DFT results

clean Cu(111) surface, reaction SiMe2(nOct)(NMe2) → SiMe2(nOct)* + NMe2* (SiMe2(nOct)(NMe2) = (dimethylamino)dimethyl(octyl)silane), cell footprint 1.48 nm², gas pressure set to 10 Pa / transition-state theory on optB88-vdW//r2SCAN+rVV10 (remark: r2SCAN+rVV10 missed its lab check on sticking probabilities; crowded by its periodic images; the product can fall back, so it assumes a further step that takes 1 s; with estimated vibrations) / log10 of the net rate per site in s⁻¹, ignoring competing reactions (150 °C) -10.2 / log10 of the net rate per site in s⁻¹, ignoring competing reactions (250 °C) -8.9 / log10 of the net rate per site in s⁻¹, ignoring competing reactions (350 °C) -10.2 / log10 of the net rate per site in s⁻¹, ignoring competing reactions (450 °C) -11.3
single ruthenium adatom on the (111) surface of rhodium with quarter-monolayer iodine coverage / r2SCAN+rVV10 (remark: this method missed its lab check on metal adatoms; the adatom is metastable, as it's lower once it enters or rearranges the surface; functionals disagree on its spin; the slab's magnetism may be an artefact; the added element's arrangement is assumed) / adsorption energy from the free atom (negative if bound) -4.595 eV
the gas-phase dissociative electron attachment e⁻ + OsO → Os + O⁻ / CCSD(T)//ωB97X-D3(BJ) (remark: not checked against measurements; some of this molecule's thresholds have a large triples correction; a ground state's spin is unsure; lacks the spin-orbit correction) / thermochemical threshold energy at 0 K 3.59 eV
polar orthorhombic (Pca2_1) Hf$_{0.5}$Zr$_{0.5}$O$_2$, Al on 6.25% of cation sites, compensating O vacancies on 1.56% of O sites, uncompensated O vacancies on 1.56% of O sites, zero stress, one Hf$_{15}$Zr$_{15}$Al$_2$O$_{62}$ special quasirandom structure (SQS) / HSE06 (remark: not checked against measurements) / mean static permittivity (at fixed strain) 23.7 / mean optical permittivity 4.62 / static permittivity along the long axis a (at fixed strain) 20.0 / static permittivity along b (at fixed strain) 24.8 / static permittivity along the polar axis c (at fixed strain) 26.2
low-density a-InGaZnO$_4$ model with ρ = 5.24 g·cm⁻³, O atom (bonded to 1 In, 1 Ga and 1 Zn; 3.86 Å from the defect) at interstitial H (charge +1; as a hydroxyl; nearest metals Ga at 2.5 Å, Ga at 2.6 Å, Zn at 2.6 Å, In at 2.7 Å and Ga at 2.9 Å) / HSE06 on r2SCAN geometries (remark: such values missed their lab check; a learned potential made the glass) / quadrupole coupling C_Q of ¹⁷O 4.18 MHz
amorphous SiO2 with 4.1 OH per nm², reaction O-H* + HfCp(NMe2)3 → O-Hf(C5H5)(NMe2)2* + HNMe2 (HfCp(NMe2)3 = (cyclopentadienyl)tris(dimethylamido)hafnium) at a full inhibitor layer of butyl(dimethylamino)dimethylsilane (bound by SiMe2(nBu)(NMe2) + H* → SiC6H15* + C2H7N; 2.1 per nm²), 1.45 nm² cell, gas at 10 Pa / transition-state theory on HSE06-D3(BJ)//r2SCAN+rVV10 (remark: not checked against measurements; a spectator ligand has slipped on or left its metal; an unconfirmed saddle; one patch of a glass that a learned potential made; the slab has a lower form; with estimated vibrations) / log10 of the reverse rate constant in s⁻¹ (250 °C) 12.8
interstitial H in amorphous Ga-Zn oxide (Ga:Zn = 1:2), mean over samples / HSE06 + transition-state theory with r2SCAN prefactors (remark: a learned potential made the glass; the activation energy is too high, to judge by measurements) / log10 of the defect's diffusivity in cm²/s (charge +1, at 100 °C) -19.4 / log10 of the defect's diffusivity in cm²/s (charge +1, at 200 °C) -15.6 / log10 of the defect's diffusivity in cm²/s (charge +1, at 300 °C) -13.1 / log10 of the defect's diffusivity in cm²/s (charge +1, at 400 °C) -11.4
Sc-substituted wurtzite AlN (41.7% cation-site substitution), film orientation (0001), +1% biaxial strain, Al$_{28}$Sc$_{20}$N$_{48}$ simulation cell, one quasi-random structure / r2SCAN+rVV10 / density 3.407 g/cm³ / effective polar phonon frequency (perpendicular to c) 596 cm-1 / effective polar phonon frequency (along c) 439 cm-1
otherwise bare Si(001)-(2×1) strained −3.0% in plane, reaction PH2* → PH* + H* (decomposition of an adsorbed fragment; the group's H moves to a surface Si atom that is two bonds from its site, and its P atom bonds to a surface Si atom that is two bonds from its site) at the two atoms of one dimer (Si-PH2 and Si-H), 2.22 nm² surface cell / r2SCAN+rVV10 (remark: a bare dimer is flat rather than buckled in some state) / zero-point correction to the activation barrier -0.11 eV / zero-point correction to the reaction energy 0.00 eV
the aqueous equilibrium [Ag(H2O)5]⁺ + C6H4N3⁻ ⇌ [Ag(C6H4N3)(H2O)] + 4 H2O, ligand, in any protonation state: benzotriazole / PBE0-D3(BJ)/SMD//B3LYP-D4 with no outer waters (remark: the same calculation in ωB97M-V/SMD missed its lab check; the method's mean absolute error on like measurements is 8.8 log units; a structure keeps a stray imaginary mode) / log10 of the binding constant at 25 °C 12.4
β-Si$_3$N$_4$ (0001) facet functionalized with NH$_2$ at 6.0/nm² and NH at 6.0/nm², C atom (bonded to 3 H and C; one of 3 alike) of intact adsorbed AlEt3, at a coverage of 0.67/nm² / PBEsol ΔSCF on r2SCAN+rVV10 geometries (remark: its lab check passed, but had no case like this) / core-level C 1s binding energy (from the vacuum level of the adsorbate-free surface, calibrated to one measured line) 288.29 eV
O at the [1$\bar{1}$0]-tilt Σ3 (111) symmetric grain boundary in bcc W, interstitial impurity, 1.44 impurity atoms per nm² / PBEsol + Landauer transport (remark: the same calculation in r2SCAN missed its lab check on pure metals' clean boundaries; may not be converged) / specific resistance added to the clean boundary's -0.13 fΩ m² / specific resistance 1.28 fΩ m² / mean electron reflection probability 54.3 % / Landauer conductance per area 0.4247 ×10¹⁵ S/m²
complexation reaction [AgI(H$_2$O)] + I⁻ ⇌ [AgI$_2$]⁻ + H$_2$O in aqueous solution / PBE0-D3(BJ)/SMD//B3LYP-D4 with no outer waters (remark: the same calculation in ωB97M-V/SMD missed its lab check; the method's mean absolute error on like measurements is 8.8 log units) / log10 of the binding constant at 25 °C 10.9
the gas-phase reaction ZnCl(NCO) → ZnCl + NCO / a collision-limit estimate on CCSD(T)//PBE0-D3(BJ) (remark: not checked against measurements) / log10 of an upper bound on the high-pressure rate constant in s⁻¹ (200 °C) -29.9 / log10 of an upper bound on the high-pressure rate constant in s⁻¹ (300 °C) -21.6 / log10 of an upper bound on the high-pressure rate constant in s⁻¹ (400 °C) -15.7
shorted metal/Al$_{0.67}$Sc$_{0.33}$N/metal structure ((0001)-oriented wurtzite film, Zr(0001) electrodes), 8 cation planes thick, ordered alloy with zigzag chains of the rarer cation, hcp Zr strained to fit the film, single domain, at the interface that the polarization points away from / r2SCAN+rVV10 (remark: not checked against measurements; an interface reacted) / areal density of contacts from the film's Sc to the electrode's Zr 10.9 per nm² / shortest length of contacts from the film's Sc to the electrode's Zr 3.04 Å / mean length of contacts from the film's Sc to the electrode's Zr 3.05 Å
clean RuAl(110), C atom (in CO; bonded to O, and to 2 Ru of the surface) of reacted tricarbonyl(2,3-dimethylbutadiene)ruthenium (split into C8H10O2Ru (on Al and Ru) and CO (on Ru)), at a coverage of 1.00/nm² / PBEsol ΔSCF on r2SCAN+rVV10 geometries (remark: not checked against measurements; other products may be lower) / core-level C 1s binding-energy shift (relative to C bonded to O and Ru in gaseous Ru(dmbd)(CO)3, after adding the adsorbate-free surface's work function) -2.64 eV
the reaction HCOOH* → HCOO* + H* on Ru(0001) precovered with 1.3 (EtCp) per nm², 1.59 nm² cell / RPBE//rev-vdW-DF2 (remark: any barrier to entering the layer is left out) / energy of the transition state relative to the gas-phase reactant 0.37 eV
m-HfO$_2$, Hf vacancy defect (VHf), spin-polarized, total moment 1 μB at charge state -3 and 0 μB at charge state -4 / HSE06 (remark: one charge is never the lowest (negative U); the host also self-traps holes; such energies were too low in their lab check) / vertical emission energy if radiative (hole capture at charge -4) 0.65 eV / vertical photoionization energy (hole release from charge -3) 3.57 eV
gaseous InF2 / PBE0-D3(BJ) / In-F distance (centre to ligand) 1.957 Å / intrinsic atomic orbital charge on the central In 1.17 e / Bader charge on the central In 1.41 e
[Cu(C$_4$H$_{13}$N$_3$)(H$_2$O)$_2$]²⁺(aq), square pyramidal, doublet, ligand bound by 3 amine N; ligand, in any protonation state: diethylenetriamine / B3LYP-D4/C-PCM with 12 explicit outer waters / mean bond length from Cu to the ligand's amine N 2.037 Å / mean bond length from Cu to water 2.166 Å / number of hydrogen bonds donated to the outer waters 7 / number of hydrogen bonds accepted from the outer waters 2
RhB in P63/mmc / r2SCAN (remark: not checked against measurements) / Fermi surface area summed over both spins 16.7 Å⁻² / mean Fermi velocity 8.69 ×10⁵ m/s / density of states at the Fermi level 0.126 states/(eV atom)
anatase TiO2 with 2 Bi for Ti and 1 O vacancy in 12 formula units, lowest arrangement found, stress-free, space group P1, the ideal anatase cell's axes a ≤ b, single domain at 0 K and fixed strain / r2SCAN+rVV10 with PBEsol's Born charges and ε∞ (remark: this method missed its lab check; the anatase cell is partly reconstructed) / mean static permittivity 27.7 / static permittivity along a 28.6 / static permittivity along b 29.2 / static permittivity along c 25.2
a-Al$_2$O$_3$ with OH coverage of 7.2 nm⁻², C atom (in C6H19AlN3; bonded to 3 H and N; C-N 1.48 Å; one of 2 alike) of reacted Al(NMe2)3 (turned into C6H19AlN3 (with H from the slab, on Al and O)), at a coverage of 0.90/nm² / HSE06 ΔSCF on r2SCAN+rVV10 geometries (remark: not checked against measurements; one small patch, and a learned potential made the glass; the surface is metastable, as it has a lower form; other products may be lower) / core-level C 1s binding-energy shift (relative to C bonded to 3 H and N in gaseous Al(NMe2)3) 0.87 eV
otherwise hydrogen-terminated GaN(0001) surface with one substitutional magnesium atom on the nearest same-sublattice top-layer site not bonded to the reaction site, reaction NH2* + H* → NH3(g) (recombinative desorption) at two neighbouring top atoms (Ga-NH2 and Ga-H), three-quarters of the surface atoms H-terminated, A = 1.05 nm² per cell / HSE06-D3(BJ)//r2SCAN+rVV10 (remark: r2SCAN+rVV10 missed its lab check on barriers; the surface rearranged as it relaxed) / overall barrier (largest rise from any state to a later one, desorption included) 1.48 eV